DFT results

[hybrid DFT (HSE06)] In18Mo2TeO36 (P-3): heat of formation = -1.60 eV atom⁻¹